Crystal  Space group  Method  Result
Ba2AgPtO6  I4/m  DFT (r2SCAN)  unsigned on-site spin magnetic moment (Ag, w/ SOC) 0.33 μB; unsigned on-site spin magnetic moment (Pt, w/ SOC) 0.57 μB; unsigned on-site spin magnetic moment (O, w/ SOC) 0.23 μB; total ms (with SOC) 2.63 μB per formula unit
Na2PbNpF8  Pmmm  r2SCAN+U  unsigned on-site spin magnetic moment (Np, w/ SOC) 2.50 μB; total ms (with SOC) 2.89 μB per formula unit
Ti3CoIr2  Cmmm  DFT (r2SCAN)  unsigned on-site spin magnetic moment (Co, w/ SOC) 1.69 μB
Cs3ScNp2Te6  C2/m  r2SCAN+rVV10  unsigned on-site spin magnetic moment (Np, w/ SOC) 3.70 μB; total ms (with SOC) 7.75 μB per formula unit